DFT results

InSe (indium selenide) [R3m]
functional: DFT (r2SCAN)
electron-phonon coupling λ with 0.05 electrons per atom in r2SCAN: 0.72
logarithmic mean energy of the phonons that couple with 0.05 electrons per atom in r2SCAN: 6.6 meV
superconducting temperature by anisotropic theory with 0.05 electrons per atom in r2SCAN: 2.7 K
superconducting temperature with 0.05 electrons per atom in r2SCAN: 2.7 K